Within DFT-PBEsol, A-site-ordered perovskite SrCu3Sn4O12 (temperature: 300) is found to have a share of the heat-carrying phonons' scattering that is by four-phonon collisions at 300 K by the Boltzmann equation in PBEsol of 6.8 % and a free path beyond which half of the heat is carried at 300 K by the Boltzmann equation in PBEsol of 73.3 nm.
TiV2O4 (space group Fd-3m) (temperature: 300) was studied in DFT-PBEsol, where its share of the heat-carrying phonons' scattering that is by four-phonon collisions at 300 K by the Boltzmann equation in PBEsol equals 26.8 % and its free path beyond which half of the heat is carried at 300 K by the Boltzmann equation in PBEsol equals 13.0 nm.
Ba2In2Se5 (space group Pbca) (temperature: 300) was studied in DFT-PBEsol, where its share of the heat-carrying phonons' scattering that is by four-phonon collisions at 300 K by the Boltzmann equation in PBEsol equals 7.0 % and its free path beyond which half of the heat is carried at 300 K by the Boltzmann equation in PBEsol equals 25.1 nm.
BaLaSmCuO5 (space group Cmmm) (temperature: 300) was studied in DFT-PBEsol, where its share of the heat-carrying phonons' scattering that is by four-phonon collisions at 300 K by the Boltzmann equation in PBEsol equals 10.3 % and its free path beyond which half of the heat is carried at 300 K by the Boltzmann equation in PBEsol equals 14.3 nm.
spinel nickel germanate (temperature: 300, grain: 50) was studied in DFT-PBEsol, where its share of the heat-carrying phonons' scattering that is by four-phonon collisions at 300 K by the Boltzmann equation in PBEsol equals 3.3 % and its free path beyond which half of the heat is carried at 300 K by the Boltzmann equation in PBEsol equals 150.4 nm.
Sc3Al5O12 (space group Ia-3d) (temperature: 300, grain: 20) was studied in DFT-PBEsol, where its share of the heat-carrying phonons' scattering that is by four-phonon collisions at 300 K by the Boltzmann equation in PBEsol equals 5.9 %.
Within DFT-PBEsol, NdGaSb2 (space group I-42d) (temperature: 300) is found to have a share of the heat-carrying phonons' scattering that is by four-phonon collisions at 300 K by the Boltzmann equation in PBEsol of 9.9 % and a free path beyond which half of the heat is carried at 300 K by the Boltzmann equation in PBEsol of 13.7 nm.
Within DFT-PBEsol, CuCdAuSiTe4 (space group I-4) (temperature: 300) is found to have a share of the heat-carrying phonons' scattering that is by four-phonon collisions at 300 K by the Boltzmann equation in PBEsol of 23.9 % and a free path beyond which half of the heat is carried at 300 K by the Boltzmann equation in PBEsol of 26.8 nm.
Within DFT-PBEsol, Ag2ZnSiTe4 (space group I-42m) (temperature: 300) is found to have a share of the heat-carrying phonons' scattering that is by four-phonon collisions at 300 K by the Boltzmann equation in PBEsol of 22.4 % and a free path beyond which half of the heat is carried at 300 K by the Boltzmann equation in PBEsol of 34.8 nm.
copper metavanadate (space group P-1) (temperature: 300) was studied in DFT-PBEsol, where its share of the heat-carrying phonons' scattering that is by four-phonon collisions at 300 K by the Boltzmann equation in PBEsol equals 26.8 % and its free path beyond which half of the heat is carried at 300 K by the Boltzmann equation in PBEsol equals 2.7 nm.
Within DFT-PBEsol, Mg3NiO4 (space group Pm-3m) (temperature: 300) is found to have a share of the heat-carrying phonons' scattering that is by four-phonon collisions at 300 K by the Boltzmann equation in PBEsol of 9.2 % and a free path beyond which half of the heat is carried at 300 K by the Boltzmann equation in PBEsol of 147.9 nm.
Within DFT-PBEsol, Ba2MnS3 (space group Pnma) (temperature: 300) is found to have a share of the heat-carrying phonons' scattering that is by four-phonon collisions at 300 K by the Boltzmann equation in PBEsol of 5.8 % and a free path beyond which half of the heat is carried at 300 K by the Boltzmann equation in PBEsol of 36.7 nm.